Calculated properties

## hydroxylated rutile SnO2(110) with terminal OH at 4.7 nm⁻² and bridging OH at 4.7 nm⁻², reaction O-H* + Hf(NMe2)4 → O-Hf(NMe2)3* + HNMe2 (first ligand exchange), 1.29 nm² cell
rev-vdW-DF2//r2SCAN+rVV10 results
remark: r2SCAN+rVV10 missed its lab check on barriers; charge probably enters the slab's conduction band, so it's sensitive to the k-mesh and method; no saddle was found; sensitive to the slab's thickness
energetic span of the reaction path, desorption included (largest rise from any state to a later one): 0.26 eV

## AlF3 in amorphous form, ligand transfer F* + Zn(C2H5)2 → C2H5* + ZnF(C2H5), which hands C2H5 to a top Al atom (originally bonded to 5 F), 1.39 nm² cell
RPBE//r2SCAN+rVV10 results
remark: r2SCAN+rVV10 missed its lab check on barriers; a lower path may exist; a more strongly bound state lies off this path; one site of one small amorphous model; the barrier may be largely the molecule's release from another site; the saddle may be that of another motion
effective barrier including desorption, defined as the largest rise from any state to a later state: 0.88 eV

## Nb(110) with 3.3×10¹⁴ Cl/cm² on its terrace, etch step *NbCl3 + *Cl → NbCl4(g) (the Nb is an adatom, and takes Cl from the terrace), 1.23 nm² cell
rev-vdW-DF2//r2SCAN+rVV10 results
remark: not checked against measurements; a higher saddle may lie on the way; the open-shell product is less sure; the saddle may be that of another motion
effective barrier including desorption, defined as the largest rise from any state to a later state: 5.39 eV

## nitrogen in-diffusion at the Si/Ti-terminated C54-TiSi2(131) surface, axes a < b < c, the most weakly bound atom of an adsorbed layer of 5.4 N atoms/nm² (4 per cell), with the others left on the surface, from its most stable site up to 2.15 Å deep to that 2.15 to 4.3 Å deep
BEEF-vdW on rescaled rev-vdW-DF2 geometries results
remark: not checked against measurements; metastable, as a structure with a displaced host atom lies lower
ZPE-uncorrected overall barrier: 2.04 eV

## H-terminated 4H-SiC(000-1) with bilayer steps, reaction H(g) + H* → H2(g) (abstraction by a radical) at a surface Si atom at a step's edge, 2.62 nm² cell
ωB97M-V//r2SCAN+rVV10 results
remark: r2SCAN+rVV10 missed its lab check on barriers; no saddle was found
energetic span of the reaction path, desorption included (largest rise from any state to a later one): 0.07 eV

## ScF3(100) at its fivefold site, ligand transfer F* + Hacac → acac* + HF, which hands acac to a top Sc atom (originally bonded to 5 F), 1.62 nm² cell
RPBE//r2SCAN+rVV10 results
remark: r2SCAN+rVV10 missed its lab check on barriers; a higher saddle may lie on the way; a lower path may exist; a more strongly bound state lies off this path
effective barrier including desorption, defined as the largest rise from any state to a later state: 1.40 eV

## outward diffusion of F at the Si/Ti-terminated Ti5Si3(0001) surface, 2.1 F atoms/nm², from its most stable site up to 2.15 Å deep to that on the surface
r2SCAN+rVV10 on rescaled rev-vdW-DF2 geometries results
remark: not checked against measurements; the slab may have a lower magnetic state; not fully relaxed
ZPE-uncorrected overall barrier: 0.56 eV

## N in-diffusion at Mo(321) (stepped surface), the most weakly bound atom of an adsorbed layer of 10.8 N atoms/nm² (6 per cell), with the others left on the surface, from its most stable site up to 2.15 Å deep to that 2.15 to 4.3 Å deep
RPBE on rescaled rev-vdW-DF2 geometries results
remark: not checked against measurements; metastable, as a structure with another adatom moved lies lower; a whole plane shifted sideways, so it may depend on the slab's size
ZPE-uncorrected overall barrier: 1.73 eV

## hydroxylated monoclinic ZrO2 (-111) with terminal OH, bridging OH and H2O densities of 2.3, 2.3 and 2.3 nm⁻² respectively, reaction O-H* + ZrCp(NMe2)3 → O-Zr(C5H5)(NMe2)2* + HNMe2 (first ligand exchange), 1.33 nm² cell
r2SCAN+rVV10 results
remark: this method missed its lab check on barriers; a lower path may exist; includes a rearrangement after desorption
energetic span of the reaction path, desorption included (largest rise from any state to a later one): 0.19 eV

## monoclinic HfO2(-111) ALD starting surface with 2.3 terminal hydroxyls and 2.3 bridging hydroxyls (OH) per nm², reaction O-H* + O-Hf(NEtMe)3* → (O)2Hf(NEtMe)2* + HNEtMe (later ligand exchange; following O-H* + Hf(NEtMe)4 → O-Hf(NEtMe)3* + HNEtMe; the grafted Hf is bonded to two O of the surface), 1.31 nm² cell
ωB97M-V//r2SCAN+rVV10 results
remark: r2SCAN+rVV10 missed its lab check on barriers; a higher saddle may lie on the way; the path ends above the lowest product, and the step's own rise may be far lower
energetic span of the reaction path, desorption included (largest rise from any state to a later one): 1.75 eV

## fluorinated beta-Ga2O3(010), 11.6 F/nm², ligand transfer F* + TiCl4 → Cl* + TiFCl3, which hands Cl to a top Ga atom (originally bonded to 3 F and 2 O; already with 2 Cl in place of as many F), 1.37 nm² cell
RPBE//r2SCAN+rVV10 results
remark: r2SCAN+rVV10 missed its lab check on barriers; a higher saddle may lie on the way; a more strongly bound state lies off this path; no saddle was found; the ligand ends on another atom; the surface is metastable, as it has a lower form
effective barrier including desorption, defined as the largest rise from any state to a later state: 0.15 eV

## OH-terminated α-cristobalite SiO2(101), 4.9 single SiOH/nm², reaction O-SiH2(NHtBu)* + OH → O-SiH2(OH)* + NHtBu (ligand's substitution by a radical; following O-H* + SiH2(NHtBu)2 → O-SiH2(NHtBu)* + tBuNH2; the grafted Si is bonded to one O of the surface), 1.63 nm² cell
ωB97M-V//r2SCAN+rVV10 with a CCSD(T) cluster correction results
remark: not checked against measurements; no saddle was found
energetic span of the reaction path, desorption included (largest rise from any state to a later one): 0.85 eV